Computed values

crystal & space group & functional & ε1 at 633 nm & ε2 at 633 nm \\
\hline
HgTaS2 & R-3m & r2SCAN+rVV10 & -1.1 & 13 \\
trigonal TiSnS₂ & #156 & r2SCAN+rVV10 & -2.9 & 12 \\
Ti2Ni9Ga & P4/mmm & r2SCAN & -8.7 & 38 \\
CdBiSb & P1 & r2SCAN+rVV10 & -21 & 27 \\